First-principles data

| formula | space group | case | theory | bulk modulus [GPa] |
|---|---|---|---|---|
| Pd2AsTe3 | P-3m1 | - | DFT-PBEsol | 72 |
| MgTiRh4Zn2 | I-4m2 | - | DFT-PBEsol | 188 |
| TaTiN | P4/nmm | - | DFT-PBEsol | 212 |
| SrCa2Sn4 | Immm | - | DFT-PBEsol | 38 |
| C9H8BrNS | P-1 | - | rVV10 | 8 |
| Hf2InN | P6_3/mmc | - | SevenNet-0 (machine-learned potential) | 149 |
| Ca2PdGa3Al4 | P-4m2 | - | DFT-HSE06 | 69 |
| In4BP5 | I-4m2 | - | DFT-PBEsol | 76 |
| TaPd2Cu | I4/mmm | - | DFT-r2SCAN | 218 |
| Sc3Sb2Te | C2/m | C2/m order | MACE-MPA-0 (machine-learned potential) | 63 |
| YInF6 | R-3 | - | PET-MAD-S 1.6 (machine-learned potential) | 12 |
| AgSn2Se3 | Immm | - | SevenNet-0 (machine-learned potential) | 53 |